FeInO<sub>6</sub>Te in P4<sub>2</sub>nm by r²SCAN+U and HSE06 → electronic permittivity 4.39, ionic permittivity 9.72, refractive index 2.10, birefringence 0.105, reflectance below the gap 0.125, electronic polarisability 13.2 Å³ per formula unit
Gd2Ti2O7 in Cmc21 by r²SCAN and HSE06 → electronic permittivity 4.58, ionic permittivity 32.3, refractive index 2.14, birefringence 0.030, reflectance below the gap 0.132, electronic polarisability 17.2 Å³ per formula unit [experimental value: Gd2Ti2O7 (Fd-3m): refractive index 2.34 (film, approximate)]
cesium dodecahydro-closo-dodecaborate (Cs<sub>2</sub>B<sub>12</sub>H<sub>12</sub>) in Fm-3 by HSE06 hybrid DFT → electronic permittivity 2.41, refractive index 1.55, birefringence 0.000, reflectance below the gap 0.047, electronic polarisability 27.4 Å³ per formula unit
BaCo<sub>2</sub>F<sub>6</sub> in P-31m by HSE06 hybrid DFT → electronic permittivity 2.17, refractive index 1.47, birefringence 0.016, reflectance below the gap 0.037, electronic polarisability 9.49 Å³ per formula unit
Cl<sub>18</sub>Nb<sub>6</sub>Rb<sub>2</sub>V in R-3 by r²SCAN+U and HSE06 → electronic permittivity 4.44, ionic permittivity 2.86, refractive index 2.11, birefringence 0.004, reflectance below the gap 0.127, electronic polarisability 80.1 Å³ per formula unit
europium(II) thiocyanate (Eu(SCN)<sub>2</sub>) in C2/c by HSE06 hybrid DFT → electronic permittivity 3.64, refractive index 1.91, birefringence 0.351, reflectance below the gap 0.098, electronic polarisability 14.4 Å³ per formula unit
cesium nitrite (CsNO<sub>2</sub>) in P3<sub>1</sub>21 by HSE06 hybrid DFT → electronic permittivity 2.37, refractive index 1.54, birefringence 0.075, reflectance below the gap 0.045, electronic polarisability 6.00 Å³ per formula unit
NaNdSe2 in R-3m by HSE06 hybrid DFT → electronic permittivity 5.46, refractive index 2.34, birefringence 0.273, reflectance below the gap 0.160, electronic polarisability 15.3 Å³ per formula unit
yttrium formate (Y(HCO<sub>2</sub>)<sub>3</sub>) in R3m by r2SCAN meta-GGA → electronic permittivity 2.96, ionic permittivity 4.38, refractive index 1.72, birefringence 0.012, reflectance below the gap 0.070, electronic polarisability 11.6 Å³ per formula unit
As<sub>5</sub>Cs<sub>3</sub>O<sub>9</sub> in P31m by HSE06 hybrid DFT → electronic permittivity 2.82, refractive index 1.68, birefringence 0.107, reflectance below the gap 0.064, electronic polarisability 34.7 Å³ per formula unit
B<sub>4</sub>BaBi<sub>2</sub>O<sub>10</sub> in P2<sub>1</sub>/c by HSE06 hybrid DFT → electronic permittivity 3.71, refractive index 1.93, birefringence 0.056, reflectance below the gap 0.100, electronic polarisability 22.4 Å³ per formula unit
GaOPSr in P6<sub>3</sub>mc by r2SCAN meta-GGA → electronic permittivity 6.24, ionic permittivity 5.24, refractive index 2.50, birefringence 0.517, reflectance below the gap 0.183, electronic polarisability 11.9 Å³ per formula unit